compound & case & functional & remark & E_bind to an adjacent Nb vacancy (> 0 for attraction) [eV] & Em (hop into adjacent Nb vacancy) [eV] & Q − Q_self for the vacancy hop, with Nb as the self-diffusing atom (barrier difference less binding) [eV] \\
\hline
V at an Nb site in a-NbN & average over sites & r2SCAN & not checked against measurements; a learned potential made the glass; sites were chosen for an easy hop of the host's atom & -0.11 & 0.89 & -0.42 \\